Calculated properties

Formula & Space group & System & Theory & Surface energy [J/m²] \\
\hline
cubic Cd2Sc2O(211) surface & Fd-3m & - & r2SCAN+rVV10 & 1.22 \\
Ca2PtInGaAs3 & P3m1 & (10-12) surface & r2SCAN+rVV10 & 0.85 \\
LiY3MgAs4 & R3m & (11-20) surface & r2SCAN+rVV10 & 1.38 \\
hexagonal Ag3Sr7(10-12) surface & P6_3mc & - & r2SCAN & 0.46 \\
cubic PbBa6O8(311) surface & Fm-3m & - & r2SCAN & 0.65 \\
trigonal Cd2HgPoTe2(01-14) surface & P3m1 & - & r2SCAN+rVV10 & 0.31 \\
Sb3AsSe5S & P3m1 & (01-14) surface & r2SCAN+rVV10 & 0.32 \\
MgIn3ON3 & Pmc21 & (010) surface & r2SCAN+rVV10 & 1.38 \\
Ag3Au3Ge10P12 & R3m & (10-10) surface & r2SCAN+rVV10 & 0.78 \\
rhombohedral Na2TiF6 (disodium hexafluorotitanate) & R3 & (01-15) facet & r2SCAN & 0.33 \\
cubic BeZn7Te8(100) surface & F-43m & - & r2SCAN+rVV10 & 0.59 \\
orthorhombic ordered Cd0.25Zn0.75Se(110) surface & Pmn2_1 & - & r2SCAN+rVV10 & 0.48 \\